Mo5Al3 (space group I4/mcm), (001) surface, 6.6 Å film by DFT-PBEsol => surface energy 2.48 J/m²
Y3Ge2Si2 (space group C2/m), (001) surface, 6.7 Å film by r²SCAN+SOC (remark: doubtful: it includes the strain energy of another functional's geometry) => surface energy 1.02 J/m²
Ag3 Cu1 (space group P-6m2), (11-20) facet, 7.0 Å thin film by DFT-r2SCAN (remark: doubtful: the cells may differ in a second way, such as a distortion that only some of them made, so their differences needn't come from the stated change) => surface energy 1.01 J/m²
Sc1 Ti2 Zn6 (space group P6/mmm), (10-10) facet, 19.1 Å thin film by rev-vdW-DF2 (remark: doubtful: it includes the strain energy of another functional's geometry) => surface energy 1.68 J/m²
Be2 Se5 Zn3 (space group R3m), (11-20) facet, 3.8 Å thin film by DFT-PBEsol => surface energy 0.34 J/m²
BeZn2S3 (space group Imm2), (010) surface, 11.0 Å film by DFT-r2SCAN => surface energy 0.59 J/m²
Ga2 Mg1 Ni2 Y1 (space group P-3m1), (11-20) facet, 4.2 Å thin film by DFT-r2SCAN => surface energy 1.38 J/m²
Hf3ZrC2Sn2 (space group P3m1), (11-20) surface, 5.0 Å film by PET-MAD-S 1.6 (machine-learned potential) => surface energy 2.13 J/m²
Ni2 Ti2 Zn3 (space group R-3m), (10-11) facet, 10.7 Å thin film by r²SCAN+rVV10 => surface energy 2.37 J/m²
Co6 Si6 Ta1 (space group P6/mmm), (10-11) facet, 10.9 Å thin film by DFT-HSE06 (remark: doubtful: it includes the strain energy of another functional's geometry) => surface energy 2.51 J/m²
Fe2 Mn1 Ni1 (space group P-6m2), (11-20) facet, 6.1 Å thin film by DFT-r2SCAN (remark: doubtful) => surface energy 1.81 J/m²
Be1 Cd2 O3 (space group Cmc21), (110) facet, 10.0 Å thin film by DFT-HSE06 => surface energy 1.79 J/m²
Al1 Ga2 Ni4 Y1 (space group R-3m), (11-20) facet, 4.0 Å thin film by DFT-PBEsol => surface energy 1.73 J/m²
Pt4Cu5Ge (space group P-1), (100) surface, 8.5 Å film by PET-OMat-S (machine-learned potential) => surface energy 1.57 J/m²
Fe8 Ga1 (space group I4/mmm), (110) facet, 11.9 Å thin film by DFT-PBEsol => surface energy 3.03 J/m²
Cu1 In1 Pd2 (space group I4/mmm), (100) facet, 6.1 Å thin film by vdW-DF3-opt1 (remark: doubtful: it includes the strain energy of another functional's geometry) => surface energy 1.55 J/m²
Cu1 Mg6 Pd2 (space group P-3m1), (11-20) facet, 9.1 Å thin film by DFT-r2SCAN => surface energy 0.93 J/m²
Ag1 Cu1 F3 (space group Pnma), (001) facet, 11.0 Å thin film by DFT-r2SCAN (remark: doubtful) => surface energy 0.36 J/m²
SnTiO3 (space group P21/m), (010) surface, 3.7 Å film by DFT-PBEsol => surface energy 0.41 J/m²
CsCl-type NpTe, (110) facet, 10.4 Å thin film by PET-OMat-S (machine-learned potential) => surface energy 0.54 J/m²
Ag6 Au2 Sb1 (space group Immm), (010) facet, 8.7 Å thin film by DFT-r2SCAN => surface energy 0.89 J/m²
KLiMgO2 (space group C2/m), (100) surface, 9.3 Å film by DFT-HSE06 => surface energy 0.74 J/m²
Ni4 Pt1 Sc5 (space group P4/mmm), (110) facet, 8.9 Å thin film by DFT-r2SCAN => surface energy 1.39 J/m²
Au1 In1 Pd1 (space group R-3m), (11-20) facet, 6.6 Å thin film by MS-B86bl (remark: doubtful: it includes the strain energy of another functional's geometry) => surface energy 0.74 J/m²
Gd2Tl (space group P63/mmc), (11-20) surface, 5.4 Å film by DFT-PBEsol => surface energy 0.88 J/m²
Co1 Fe1 Ga1 Rh1 (space group F-43m), (110) facet, 8.2 Å thin film by SevenNet-0 (machine-learned potential) => surface energy 1.71 J/m²
As2 Ba1 Ca1 Zn1 (space group Cmc21), (110) facet, 16.7 Å thin film by PET-OMat-S (machine-learned potential) => surface energy 0.72 J/m²
ordered Ta0.5Nb0.5C (space group I41/amd), (001) facet, 11.1 Å thin film by DFT-r2SCAN => surface energy 1.61 J/m²
In3Ga2P4Sb (space group R3m), (11-20) surface, 8.2 Å film by r²SCAN+SOC => surface energy 0.50 J/m²
Al3 Ru1 Ta2 (space group P63/mmc), (10-10) facet, 4.4 Å thin film by DFT-HSE06 (remark: doubtful: it includes the strain energy of another functional's geometry) => surface energy 2.11 J/m²
NaMg2AlSe4 (space group I-42m), (100) surface, 9.4 Å film by PET-MAD-S 1.6 (machine-learned potential) => surface energy 0.69 J/m²
MgPdGa (space group Pnma), (010) surface, 8.3 Å film by DFT-HSE06 (remark: doubtful: it includes the strain energy of another functional's geometry) => surface energy 1.15 J/m²